Calculated properties

Task: estimate the r2SCAN+rVV10 result for the reaction Ru(EtCp)2 → C14H17Ru* + H* (by C-H scission; Ru(EtCp)2 = bis(ethylcyclopentadienyl)ruthenium) at a full inhibitor layer of chlorotrimethylsilane (bound by SiMe3Cl → SiC3H8Cl* + ½ H2; 1.9 per nm²), less one molecule per cell, on bare Ru(0001) (1.57 nm² cell) (remark: not checked against measurements; the inhibitors move aside, over an unknown barrier; the reference layer relaxed to a lower form).
Answer: reaction energy (from the separated reactants to the adsorbed products) -1.74 eV